DFT results

At the r2SCAN level, triclinic ordered InPSTe<sub>2.5</sub>Se<sub>0.5</sub> (P1) shows a density of 4.532 g/cm3, an average nearest-neighbor distance of 2.329 Å, a length of lattice vector a of 6.650 Å, a unit cell dimension b of 6.794 Å, a c of 8.766 Å and a mean nearest-neighbour distance of Se of 2.241 Å.
At the HSE06 level, tetragonal ordered LiIn<sub>0.5</sub>Al<sub>0.5</sub>Te<sub>2</sub> (I-4) shows a density of 4.382 g/cm3, an average nearest-neighbor distance of 2.682 Å, a length of lattice vector a of 6.423 Å, a c of 12.24 Å and an average nearest-neighbor distance around Li (CN = 4) of 2.766 Å.
At the r2SCAN+D3(BJ) level, monoclinic Bi<sub>2</sub>Te<sub>5</sub> (C2/m) shows a density of 7.037 g/cm3, an average nearest-neighbor distance of 2.955 Å, a length of lattice vector a of 14.62 Å, a unit cell dimension b of 4.262 Å, a c of 9.707 Å and a β (conventional cell) of 124.5 degrees.
At the r2SCAN level, orthorhombic W<sub>2</sub>Cr<sub>3</sub>Si (Amm2) shows a density of 11.75 g/cm3, an average nearest-neighbor distance of 2.517 Å, a length of lattice vector a of 4.194 Å, a unit cell dimension b of 4.183 Å, a c of 8.893 Å and an average distance from the Si site to its 14 nearest neighbors of 2.740 Å.
At the PBEsol level, tetragonal ordered ZnSe<sub>0.125</sub>Te<sub>0.875</sub> (P-42m) shows a density of 5.712 g/cm3, an average nearest-neighbor distance of 2.575 Å, a length of lattice vector a of 6.014 Å, a c of 12.02 Å and an average distance from the Zn site to its 4 nearest neighbors of 2.604 Å.
At the r2SCAN level, hexagonal Rh<sub>3</sub>Ni (P-6m2) (remark: not the ground state; doubtful) shows a density of 11.68 g/cm3, an average nearest-neighbor distance of 2.576 Å, a length of lattice vector a of 2.680 Å, a c of 8.397 Å and an average distance from the Rh site to its 12 nearest neighbors of 2.655 Å.
According to HSE06, Rb2CN2 (C2/m) has a density of 3.324 g/cm3, an average nearest-neighbor distance of 1.920 Å, a length of lattice vector a of 6.106 Å, a unit cell dimension b of 6.043 Å, a c of 6.053 Å and a β (conventional cell) of 109.3 degrees.
At the r2SCAN level, tetragonal ordered Mg<sub>0.5</sub>Zn<sub>0.5</sub>BeS<sub>2</sub> (P-42m) shows a density of 2.785 g/cm3, an average nearest-neighbor distance of 2.206 Å, a length of lattice vector a of 5.145 Å, a c of 5.315 Å and an average nearest-neighbor distance around S (CN = 4) of 2.257 Å.
At the HSE06 level, Ca3MgAsSe2Cl (Immm) shows a density of 3.446 g/cm3, an average nearest-neighbor distance of 2.834 Å, a length of lattice vector a of 5.743 Å, a unit cell dimension b of 5.904 Å, a c of 11.73 Å and an average nearest-neighbor distance around Ca (CN = 6) of 2.934 Å.
At the r2SCAN level, orthorhombic PtO<sub>2</sub>F (C222<sub>1</sub>) (remark: doubtful: two programs disagree under PBEsol) shows a density of 7.555 g/cm3, a length of lattice vector a of 6.427 Å, a unit cell dimension b of 6.448 Å and a c of 5.221 Å.
At the r2SCAN+D3(BJ) level, trigonal ZrN<sub>2</sub>O<sub>6</sub>F<sub>2</sub> (P-3m1) shows a density of 3.236 g/cm3, an average nearest-neighbor distance of 1.409 Å, a length of lattice vector a of 5.089 Å, a c of 5.793 Å and an average distance from the N site to its 4 nearest neighbors of 1.356 Å.
According to r2SCAN, CsRb3Br3I (Amm2) has a density of 3.425 g/cm3, an average nearest-neighbor distance of 3.500 Å, a length of lattice vector a of 5.061 Å, a unit cell dimension b of 14.26 Å, a c of 10.15 Å and an average nearest-neighbor distance around Rb (CN = 6) of 3.556 Å.
According to r2SCAN, rhombohedral ordered InP<sub>0.5</sub>Sb<sub>0.5</sub> (R3m) has a density of 5.237 g/cm3, an average nearest-neighbor distance of 2.650 Å, a length of lattice vector a of 4.403 Å, a c of 43.32 Å and an average distance from the P site to its 4 nearest neighbors of 2.629 Å.
At the r2SCAN level, rhombohedral Sc<sub>3</sub>InYN<sub>5</sub> (R3m) shows a density of 5.531 g/cm3, an average nearest-neighbor distance of 2.287 Å, a length of lattice vector a of 3.271 Å, a c of 39.73 Å and an average distance from the Y site to its 6 nearest neighbors of 2.380 Å.
According to r2SCAN, Sr2ZnSbBi (Cmc21) has a density of 5.742 g/cm3, an average nearest-neighbor distance of 3.036 Å, a length of lattice vector a of 4.728 Å, a unit cell dimension b of 17.85 Å, a c of 7.833 Å and a mean nearest-neighbour distance of Sb of 2.858 Å.
According to r2SCAN, tetragonal Ca<sub>3</sub>AsBrCl<sub>2</sub> (P4/mmm) has a density of 2.935 g/cm3, an average nearest-neighbor distance of 2.870 Å, a length of lattice vector a of 5.848 Å, a c of 5.723 Å and an average distance from the As site to its 6 nearest neighbors of 2.903 Å.
According to r2SCAN, trigonal CsGeTlCl<sub>6</sub> (P312) has a density of 3.236 g/cm3, an average nearest-neighbor distance of 2.720 Å, a length of lattice vector a of 6.892 Å, a c of 7.768 Å and an average distance from the Ge site to its 6 nearest neighbors of 2.682 Å.
According to r2SCAN, orthorhombic V<sub>2</sub>PtSi<sub>2</sub> (Immm) has a density of 8.539 g/cm3, an average nearest-neighbor distance of 2.416 Å, a length of lattice vector a of 3.764 Å, a unit cell dimension b of 5.106 Å, a c of 7.147 Å and an average distance from the Pt site to its 4 nearest neighbors of 2.355 Å.
At the r2SCAN level, monoclinic CaCd<sub>4</sub>Se<sub>4</sub>Te (Cm) shows a density of 6.256 g/cm3, an average nearest-neighbor distance of 2.800 Å, a length of lattice vector a of 12.98 Å, a unit cell dimension b of 5.851 Å, a c of 9.176 Å and a β (conventional cell) of 134.7 degrees.
According to PBEsol, Li5InF8 (I-4m2) has a density of 3.759 g/cm3, an average nearest-neighbor distance of 1.941 Å, a length of lattice vector a of 6.459 Å, a c of 6.385 Å and a mean radius of the first coordination shell around the lithium site of 2.345 Å.
At the r2SCAN level, monoclinic Cd<sub>2</sub>SeO (Cm) shows a density of 6.340 g/cm3, an average nearest-neighbor distance of 2.330 Å, a length of lattice vector a of 13.41 Å, a unit cell dimension b of 4.106 Å, a c of 6.772 Å and a β (conventional cell) of 116.0 degrees.
At the HSE06 level, monoclinic CdHg<sub>2</sub>BeS<sub>4</sub> (Cm) shows a density of 6.028 g/cm3, an average nearest-neighbor distance of 2.325 Å, a length of lattice vector a of 13.27 Å, a unit cell dimension b of 3.946 Å, a c of 6.930 Å and a β (conventional cell) of 98.86 degrees.
At the r2SCAN level, tetragonal VGe<sub>2</sub>W<sub>3</sub> (P4/mmm) shows a density of 13.85 g/cm3, an average nearest-neighbor distance of 2.690 Å, a length of lattice vector a of 3.256 Å, a c of 8.455 Å and an average distance from the Ge site to its 14 nearest neighbors of 2.888 Å.
At the HSE06 level, orthorhombic ordered Cs<sub>2</sub>ZnSn<sub>0.5</sub>Si<sub>0.5</sub> (Amm2) shows a density of 4.004 g/cm3, an average nearest-neighbor distance of 3.145 Å, a length of lattice vector a of 6.877 Å, a unit cell dimension b of 11.91 Å, a c of 8.192 Å and an average nearest-neighbor distance around Si (CN = 2) of 2.364 Å.